First-principles data

With PBEsol, we obtain for CdInAlO4 (R3m, no. 160) ((0001) biaxial strain ε_∥ = +1.5%, ordered-cell indexing) a lattice constant a of 3.370 Å and a lattice constant c of 26.64 Å.
Calculations on substitutional O on the N site in Hf2CN (P4/mmm, no. 123) (1/8 substitution) with PBE yield a lattice constant a of 3.255 Å, a lattice constant c of 4.593 Å, a mean distance from the doped site to its 6 nearest neighbours of 2.372 Å and a change in volume per atom of 0.132 %.
With r2SCAN+D3(BJ), we obtain for WMoS2Te2 (Cm, no. 8) a lattice constant a of 13.30 Å, a lattice constant b of 3.350 Å, a lattice constant c of 5.804 Å, a density of 7.777 g/cm³, a mean distance to the nearest neighbour of 2.514 Å and a β of the conventional cell of 98.37 °.
Calculations on MgZnSe2 (P-4m2) with PBE yield a lattice constant a of 4.138 Å and a lattice constant c of 5.885 Å.
Calculations on substitutional Se on the Cl site (9-fold site) in BaSrF2Cl2 (Imma, no. 74) (1/8 substitution) with PBE yield a lattice constant a of 6.080 Å, a lattice constant b of 6.154 Å, a lattice constant c of 14.51 Å, a mean distance from the doped site to its 9 nearest neighbours of 3.260 Å and a change in volume per atom of 1.492 %.
Calculations on substitutional Sb on the Si site (site 1 of 3) in Si3Ge5 (P3m1, no. 156) (1/12 substitution) with PBE yield a lattice constant a of 4.031 Å, a lattice constant c of 13.12 Å, a mean distance from the doped site to its 4 nearest neighbours of 2.655 Å and a change in volume per atom of 2.683 %.
With PBEsol, we obtain for wurtzite CdS a lattice constant a of 4.124 Å, a lattice constant c of 6.710 Å, a density of 4.855 g/cm³, a mean distance to the nearest neighbour of 2.521 Å and a shortest distance between two atoms of 2.521 Å. When it is measured, a = 4.135, c = 6.749 Å (wurtzite, from (10-10) surface unit mesh, LEED intensity analysis) and the density is 4.82 g/cm³ (hexagonal, 298 K).
With r2SCAN, we obtain for substitutional Cl on the O site (4-fold site) in α-LiBO2 (1/16 substitution) a lattice constant a of 5.655 Å, a lattice constant b of 4.387 Å, a lattice constant c of 6.618 Å, a mean distance from the doped site to its nearest neighbour of 1.922 Å and a change in volume per atom of 7.526 %.